Eu1 Mg2 Sb2 (P-3m1) by r²SCAN+rVV10 -> average phonon frequency of the Eu atoms 79 1/cm, average phonon frequency of the Mg atoms 216 1/cm, average phonon frequency of the Sb atoms 107 1/cm
Cr1 S6 Y3 (Pnnm), at T = 600 K by DFT (r2SCAN) -> median speed of heat-carrying phonons along the highest-κ direction 2.2 km/s, median τ of heat-carrying phonons along the κ_max direction 2.2 ps
vesignieite BaCu3V2O8(OH)2 (C2/m) by hybrid DFT (HSE06) -> ε_inf 3.88, real part of the refractive index 1.97, birefringence δ 0.060, optical reflectivity at photon energies below E_g 0.107, high-frequency polarizability α_∞ 24.5 Å³ per formula unit; vs expt.: BaCu3V2O8(OH)2 (vesignieite, C2/c): refractive index = 2.133 (at 589 nm, greatest principal value)
B4 Mn1 (Immm) by DFT (r2SCAN) (remark: has imaginary modes; without LO-TO splitting) -> ω_max(Γ) 991 1/cm